Computed values

[ωB97M-V/SMD//B3LYP-D4] the aqueous oxidation of the Si-Si bond of Si(OH)F-Si on an edge of a ten-atom cage cut from silicon and capped with H, as on a (100) face (a cluster model of silicon) by H2O2 with F⁻, 3 further explicit waters, etchant at 1 mol/L, its parts already together, multistep oxidation (remark: this method missed its lab check): Gibbs energy of the reactant complex relative to the separated reactants (25 °C) = 8.2 kJ/mol, Gibbs energy of the first transition state relative to the separated reactants (Si-O forms and 2 H transfers, 25 °C) = 32.5 kJ/mol, Gibbs energy of the intermediate relative to the separated reactants (adduct, 25 °C) = 14.7 kJ/mol, Gibbs energy of the second transition state relative to the separated reactants (Si-O forms, Si-Si breaks, O-O breaks and 3 H transfers, 25 °C) = 39.6 kJ/mol, Gibbs energy of the product complex relative to the separated reactants (25 °C) = -510.3 kJ/mol
[r2SCAN+rVV10//rev-vdW-DF2] *HCOOH → *COOH + *H on Mo(321) predosed with iodine to 5.4 atoms nm⁻², slab area 1.11 × 10⁻¹⁴ cm² per cell (remark: the same calculation in rev-vdW-DF2 missed its lab check on clean surfaces' barriers; the layer rearranges into a higher form than its reference, and a lower one may exist; any barrier to entering the layer is left out; no saddle, as the path falls straight to the products): energy of the proposed path's top relative to the gas-phase reactant = -0.48 eV
[r2SCAN] near-interface V_O–H complex for Hf₀.₅Zr₀.₅O₂/SiO₂ on Si(001), 0.1 Å into the amorphous SiO2 from interface 2, the first interface of SiO2 with Hf0.5Zr0.5O2 (remark: one site in one model; one charge is only metastable; the passivant doesn't stay bonded at the defect; its depth differs with its charge; the same calculation in HSE06 missed its lab check): transition level above valence band of Si (+2/+1) = -1.91 eV
[HSE06 ΔSCF on r2SCAN+rVV10 geometries] hydroxylated anatase TiO2(001), with 4.7 terminal OH per nm², C atom (in C4H13N2Si; bonded to 3 H and N; 2.2 Å above the adsorbate-free surface's top heavy atom) of the adsorbed product of the step O-H* + SiH(NMe2)3 → O-SiH(NMe2)2* + HNMe2, coverage 0.78 per nm² (remark: its lab check passed, but had no case like this; the real surface's full reconstruction is left out; the product may have lower forms): core-level C 1s binding energy (from the vacuum level of the adsorbate-free surface, calibrated to one measured line) = 290.78 eV
[HSEsol] Si₂N₂O in No. 36, Al_Si-Al_Si pair, ground-state configuration in each charge state (remark: the supercell may bias an open shell's anisotropy; not checked against measurements): slope of the formation energy with tensile biaxial strain in the (001) plane (charge -1, Fermi level at the valence band top) = -210 meV/%, slope of the formation energy with tensile strain under uniaxial stress along [100] (charge -1, Fermi level at the valence band top) = -118 meV/%
[rev-vdW-DF2 on r2SCAN+rVV10 geometries] amorphous-phase As₂Se₃, one He atom, in the limiting constriction of one cell, whose centre lies 1.68 Å from the nearest atom of the undistorted network, shortest contact 2.70 Å for He···As (remark: not checked against measurements; a learned potential made the glass; a lower path may be missing): barrier to permeation (highest point of the easiest path through the glass, relative to the free gas) = 0.52 eV, barrier to diffusion (highest point of the easiest path through the glass, relative to the lowest site) = 0.50 eV
[rev-vdW-DF2] NH₂* → NH* + H* over Rh(211) with a NH precoverage of 9.4 per nm², slab area 1.07 × 10⁻¹⁴ cm² per cell (remark: not checked against measurements): reaction energy (each species adsorbed separately) = 0.86 eV
[HSE06-D3(BJ)//r2SCAN+rVV10] (110) surface of silicon with every outermost atom terminated by a single hydrogen atom, etch step (*Si)(*SiH)2SiH → the surface without it + SiH2(g) (SiH2 leaving, with its neighbour's H), simulation box with 1.25 nm² in-plane area (remark: r2SCAN+rVV10 missed its lab check on barriers; a spin crossing wasn't calculated; for the first to leave a perfect terrace; the products lie above the transition state; the saddle covers only part of the step): overall barrier (largest rise from any state to a later one, desorption included) = 5.98 eV
[LAK on r2SCAN geometries] α-Ga2O3 (R-3c) with Si on 3.12% of the Ga sites (1.3×10²¹ cm⁻³), periodic array of neutral dopants, at the undoped r2SCAN lattice, no spin-orbit coupling (remark: not checked against measurements): dopant scattering potential for electrons (rms matrix element times cell volume, between states 0.70 Å⁻¹ apart and 1.31 eV from the band edge) = 20 eV Å³
[PBEsol on rescaled r2SCAN geometries] titanium silicide Ti₅Si₃ in No. 193, one S atom captured by the Ti monovacancy, S in V_Ti at the preferred Ti site, CN = 5 Ti, vacancy cost included, S from S₂(g), removed Ti to its pure element (remark: not checked against measurements; a site further from the vacancy may bind it more): solution energy (without zero-point energy) = -0.58 eV, solution energy (with zero-point energy from r2SCAN) = -0.54 eV
[r2SCAN+rVV10] 4H-SiC(112̄0) with hydrogen surface termination, neutral O atom on C's site, simulation box cross-sectional area: 1.07 nm2 (remark: charges from the smooth valence density): Bader charge of the O atom (in the top atomic layer, without that site's H) = -1.71 e
[DD-PBE0 on HSE06 geometries] bixbyite In₂O₃ in No. 206, P_O, charge +2, spin 1/2, about C1 symmetry, nucleus: In with 6 O at 2.10 to 2.26 Å, 3.26 Å from the atom with the most spin (remark: this charge is never the stable one; the isotropic part lacks core polarization): isotropic ¹¹⁵In hyperfine coupling a = 36.2 MHz, axial ¹¹⁵In hyperfine coupling b (A∥ = a + 2b) = 3.21 MHz